Task: estimate the rev-vdW-DF2 result for HCHO* dissociation to HCO* + H* on O/Ru(0001) with 11.8 O atoms/nm² (slab area 1.02 × 10⁻¹⁴ cm² per cell) (remark: not checked against measurements).
Answer: reaction energy (each species adsorbed separately) -0.05 eV

Q: What does r2SCAN meta-GGA give for TiO2 [No. 141] (anatase, [110] tension, other stress components zero)?
A: The strain energy (at 1% tensile strain) is 0.7 meV/atom, the strain energy (at 2.5% tensile strain) is 4.1 meV/atom and the strain energy (at 5% tensile strain) is 16.0 meV/atom.